Simulation summary

r²SCAN predicts that Ni$_3$Zn$_3$GaAs (nickel zinc gallium arsenide) (Amm2) has an average DOS within approximately ±0.2 eV of the Fermi level of 0.414 states/eV per atom.
PET-OMat-S (machine-learned potential) gives ordered GaSb$_{0.2}$As$_{0.8}$ (R3m) a K$_0$ of 55 GPa.